First-principles data

- the transition state of the gas-phase ligand exchange HfH(CH3O)3 + SiH4 → HfH2(CH3O)2 + SiH3OCH3, singlet path: ωB97X-D3(BJ) distance between the Hf and O atoms of the bond being broken 2.13 Å, MBO of the breaking Hf–O bond 0.51, distance between the Si and H atoms of the bond being broken 1.64 Å, MBO of the breaking Si–H bond 0.58, incipient Hf–H bond distance 2.03 Å, forming-bond Hf-H Mayer BO 0.33